Simulation summary

Al(CH3)3_ads on molybdenum (110) by detailed balance with unit sticking on rev-vdW-DF2 (remark: this method missed its lab check on binding energies; some starts fell apart, so it may be short-lived) → log10 of the desorption rate constant in s⁻¹ (200 °C) -0.5, log10 of the desorption rate constant in s⁻¹ (300 °C) 2.9, log10 of the desorption rate constant in s⁻¹ (400 °C) 5.3
amorphous InGaZnO4 quenched at 3 K/ps, O atom (neighbours Zn at 1.84 Å (which has 4 O), Zn at 1.91 Å (4 O), In at 2.03 Å (5 O); 2.3 Å from the defect) at an O vacancy holding one H (charge -1; as H on metal; the missing O was bonded to 2 In and 1 Zn; nearest metals In at 1.8 Å, In at 1.8 Å, Zn at 2.0 Å, Ga at 3.0 Å and Ga at 3.4 Å) by LAK on r2SCAN geometries (remark: such values missed their lab check; a learned potential made the glass; metals trap two of the electrons, and in HSE06 such forms are almost never as stable as charge +1) → quadrupole coupling C_Q of ¹⁷O 4.59 MHz, field-gradient asymmetry η 0.39
HCHO_ads on iridium (111) by optB88-vdW//rev-vdW-DF2 (remark: the same calculation in rev-vdW-DF2 missed its lab check on binding energies; some starts fell apart, so it may be short-lived) → harmonic free energy of adsorption at 10 Pa (200 °C) 0.31 eV, harmonic free energy of adsorption at 10 Pa (300 °C) 0.57 eV, harmonic free energy of adsorption at 10 Pa (400 °C) 0.84 eV
gas-phase reaction ZrCp(OiPr)3 → ZrCp(OiPr)2 + OiPr by r2SCAN-D4//PBE0-D3(BJ) (remark: not checked against measurements) → bond dissociation enthalpy at 298 K 431.6 kJ/mol
the gas-phase dissociative ionization e⁻ + RuBr(CO)3 → RuBr(CO)2⁺ + CO + 2 e⁻ by PBE0-D3(BJ)//ωB97X-D3(BJ) (remark: not checked against measurements) → thermochemical threshold energy at 0 K 10.04 eV
amorphous HfO2 with 6.7×10¹⁴ F atoms/cm², etch step *HfF4 + *O + HF(g) + HF(g) → *HfF4-F + *O-H + HF(g) (HF splitting its H-F bond over HfF4 and O, with a second HF as the proton's relay), reactant-state bonds at one Hf centre: r(Hf–O) = 1.96/2.03/2.03 Å, r(Hf–F) = 2.16/2.18/2.25/2.43 Å, cell area = 1.19 nm² by HSE06-D3(BJ)//r2SCAN+rVV10 (remark: not checked against measurements; one patch of a glass that a learned potential made; one site of one small amorphous model; the surface is metastable, as it has a lower form) → co-adsorption energy of both molecules before reaction (negative if bound) -1.55 eV
gaseous CH3CH(CH3)NCHCHO, p = 10 Pa, p(N2) = 100 Pa by unimolecular rate theory on r2SCAN-D4//PBE0-D3(BJ) (remark: the same calculation in ωB97M-V missed its lab check on main-group rates; faster routes may be missing) → log10 of an upper bound on the total one-step unimolecular decomposition rate in s⁻¹ (100 °C) -15.3, log10 of an upper bound on the total one-step unimolecular decomposition rate in s⁻¹ (200 °C) -8.1, log10 of an upper bound on the total one-step unimolecular decomposition rate in s⁻¹ (300 °C) -3.3, log10 of an upper bound on the total one-step unimolecular decomposition rate in s⁻¹ (400 °C) 0.0, temperature at which an upper bound on the total one-step unimolecular decomposition rate reaches 0.01 s⁻¹ 335 °C
uncovered (111) face of CoSi2 with a terminal silicon–cobalt–silicon trilayer, C atom (in CH3; bonded to 3 H, and to Si of the surface) of reacted AlMe2Cl (split into CH3AlCl (on Co and Si) and CH3 (on Si)), adsorbed at an areal density of 0.91/nm² by RPBE ΔSCF on r2SCAN+rVV10 geometries (remark: its lab check passed, but had no case like this; other products may be lower) → core-level C 1s binding energy (from the Fermi level, calibrated to one measured line) 283.30 eV
the gas-phase dissociative ionization e⁻ + MoOCl(OEt) → MoCl(OEt) + O⁺ + 2 e⁻ by ωB97M-V//ωB97X-D3(BJ) (remark: not checked against measurements) → thermochemical threshold energy at 0 K 20.41 eV
ferroelectric LiNbO3 (R3c), interstitial Mg by hybrid DFT (HSE06) (remark: a lower state may be missing; the guest may have taken a host atom's site; a further charge may be stable; this method missed its lab check) → highest stable charge 2 e
CCHCHCHC(C)CHC* → CCHC(C)CHCHCC* + H* on Ru(0001) by harmonic transition-state theory on RPBE//rev-vdW-DF2 → log10 of the forward rate constant in s⁻¹ (200 °C) 0.4, log10 of the forward rate constant in s⁻¹ (300 °C) 2.7, log10 of the forward rate constant in s⁻¹ (400 °C) 4.3, log10 of the backward rate constant in s⁻¹ (300 °C, per site at unit coverages) 6.8
originally pristine wurtzite-type ZnO(10-10) surface carrying 17.9 H adatoms per nm², in-plane supercell area: 1.34 nm2 by RPBE//r2SCAN+rVV10 (remark: a rebuilt layer, which a real surface needn't reach) → shift of the vacuum level from the unmodified surface (against the potential deep in the slab) 0.04 eV